DFT results

amorphous SiO₂ with 4.1 Si-CH₃ groups/nm², C atom (in a molecule with no bond to the surface; bonded to 3 H and S) of intact adsorbed MeSO3H, areal coverage of 0.69 per square nanometer by PBEsol ΔSCF on r2SCAN+rVV10 geometries (remark: not checked against measurements; one small patch, and a learned potential made the glass) => core-level C 1s binding-energy shift (relative to C bonded to 3 H and S in gaseous MeSO3H) -2.01 eV